Ga3AlB3N7 in R3m, at 8 GPa / r²SCAN / lattice constant a 2.893 Å / lattice constant c 50.10 Å / density 5.030 g/cm³ / mean distance to the nearest neighbour 1.671 Å / shortest distance from Al to its first shell of neighbours 1.814 Å / longest distance from Al to its first shell of neighbours 1.818 Å
ZnCd2Se2Te in I-4m2 / r²SCAN / lattice constant a 4.318 Å / lattice constant c 18.42 Å / density 5.569 g/cm³ / mean distance to the nearest neighbour 2.606 Å